Computed values

the Sc-first Y3Si5/Si interface with 1/3 Sn in plane 1 and a doping concentration of 2.5 × 10²⁰ cm⁻³ was studied in r2SCAN, where its n-type SBH equals 0.0444 eV, its penetration of E_F into the bands of the slab equals 0.00 eV and its base-10 logarithm of the contact resistivity to p-type material equals -7.96 Ω cm².